First-principles data

Q: What does r²SCAN give for eta-manganese(II) nitride (space group I4/mmm) (+1.5% (001) biaxial strain) (remark: doubtful: two programs disagree under PBEsol)?
A: The avg. in-plane stress (+ = tension) is 4.466 GPa.

Q: What does r²SCAN-L give for monoclinic NaAlSe2 (space group C2/c) (+1.6% (001) biaxial strain)?
A: The avg. in-plane stress (+ = tension) is 0.527 GPa.